DFT results

In the lab, ZrSiO4 (phase not stated) shows a formation enthalpy of -2024 kJ/mol (single crystal, 298.15 K, derived from oxide decomposition equilibrium). We ran DFT-PBEsol on ZrSiO$_4$ (#3) and found that its formation energy is -3.00 eV/atom.

We ran MACE-MPA-0 (machine-learned potential) on Rb$_4$FeSbCl$_{12}$ (#123) (under biaxial strain of -3% in the (001) plane, other dimensions fixed) and found that its energy relative to the unstrained cell is 4.440 meV/atom and its mean in-plane stress, positive in tension is -0.722 GPa.

When a two-dimensional (2D) nanosheet of PbS is calculated with HSE06@PBE, the ionization potential is 4.88 eV.

We ran DFT (LDA) on HgZnS2 (R3m) and found that its lowest optical phonon at the zone centre (negative if imaginary) is 36.99 cm⁻¹.

When LaScTa₂O₈ (P2, no. 3) is calculated with DFT-PBEsol (remark: doubtful), the electron effective mass is 2.44 m_e.

We ran PBE+D3(BJ) on SnReS$_3$Se (#156) (+1.2% axial strain in the [0001] direction) and found that its volume is 20.4 Å³/atom.

We ran MACE-MPA-0 (machine-learned potential) on NaBiTe$_2$ (#141) and found that its lowest optical phonon at the zone centre (negative if imaginary) is -59.90 cm⁻¹.

When VNbO4 (P-4m2) is calculated with MS2 (remark: doubtful: it includes the strain energy of another functional's geometry), the formation energy is -2.54 eV/atom.